Calculated properties

A neutral missing carbon atom (site 2 of 5) in rhombohedral V2Ti2MoC5 [R3m, rhombohedral] (supercell size: 40 atoms) was studied in r²SCAN (remark: doubtful: the cells may differ in a second way, such as a distortion that only some of them made, so their differences needn't come from the stated change), where its electronic DOS in a window of about ±0.4 eV centered on the Fermi energy equals 0.390 states/eV per atom. Within r²SCAN, neutral interstitial arsenic in tetragonal CaCu6As2 [P4/mmm, tetragonal] (supercell size: 36 atoms) is found to have a maximum change in position of a host atom of 1.285 angstrom. Neutral aluminum on the indium site in trigonal InAl5P2As4 [P3m1, trigonal] (48-atom host supercell, chemical potentials taken from the elemental phases) was studied in SevenNet-l3i5+D3(BJ) (machine-learned potential), where its E_f equals -0.91 eV. Within PBE0, a neutral hydrogen interstitial defect in trigonal NbVI6 [P-31m, trigonal] (supercell size: 24 atoms) is found to have a net magnetic moment of the simulation cell (spin only) of 7 μ_B and a maximum local spin moment of 2.556 μ_B.